Simulation summary

Nb3AuN [Pm-3m] / rMS-RPBEl / density of states within about 0.2 eV of the Fermi level: 0.832 states/eV per atom
Ge3 Si5 Sn2 [R3m] / DFT (LDA) / density of states within about 0.2 eV of the Fermi level: 0.070 states/eV per atom
As2 Zn1 [P-3m1] / TASK / density of states within about 0.2 eV of the Fermi level: 0.326 states/eV per atom / mean Fermi velocity: 9.501 10⁵ m/s
Pt1 Se3 Te1 Zr1 [P3m1] / DFT (LDA) / density of states within about 0.2 eV of the Fermi level: 0.203 states/eV per atom
B2 PdAl [Pm-3m], +1.12% shear strain between [110] and [001] / AM05 / density of states within about 0.2 eV of the Fermi level: 0.316 states/eV per atom / mean Fermi velocity: 10.40 10⁵ m/s / energy relative to the unstrained cell: 0.510 meV/atom / shear stress: 1.084 GPa
Ag1 Hf2 Ir1 [P4/mmm] / rMS-RPBEl / density of states within about 0.2 eV of the Fermi level: 0.712 states/eV per atom / mean Fermi velocity: 4.010 10⁵ m/s
C1 Ge9 [R3m], +0.8% uniaxial strain along [0001] / r2SCAN+rVV10 / density of states within about 0.2 eV of the Fermi level: 0.063 states/eV per atom / energy relative to the unstrained cell: 0.735 meV/atom / uniaxial stress, positive in tension: 1.417 GPa
Ge2 In3 Rh1 Zr3 [P-62m] / r2SCAN+SOC / density of states within about 0.2 eV of the Fermi level: 0.792 states/eV per atom
Ni2 W1 [Cmcm] / MS2 / density of states within about 0.2 eV of the Fermi level: 0.426 states/eV per atom
O1 Sc3 W1 [Pm-3m] / r2SCAN+D3(BJ) / density of states within about 0.2 eV of the Fermi level: 0.503 states/eV per atom
CaAlF6 [Fm-3m], +0.75% uniaxial strain along [111] / DFT-HSE06 / density of states within about 0.2 eV of the Fermi level: 1.220 states/eV per atom / energy relative to the unstrained cell: 0.071 meV/atom / uniaxial stress, positive in tension: 0.166 GPa
Al1 Au1 La1 Si2 [I4mm] / rVV10 / density of states within about 0.2 eV of the Fermi level: 0.281 states/eV per atom
Al3 Co1 Ir1 Ni1 Zr3 [P-6] / SOGGA / density of states within about 0.2 eV of the Fermi level: 0.517 states/eV per atom
Cu1 Mg1 Sc1 [Cmcm], on the lattice of MgScPt / DFT-HSE06 / density of states within about 0.2 eV of the Fermi level: 0.553 states/eV per atom
Si3 Ti2 V1 [Amm2] / DFT-PBEsol / density of states within about 0.2 eV of the Fermi level: 0.646 states/eV per atom
Al1 Pd2 Y1 [P4/mmm] / DFT (LDA) (remark: doubtful) / density of states within about 0.2 eV of the Fermi level: 0.498 states/eV per atom / mean Fermi velocity: 5.309 10⁵ m/s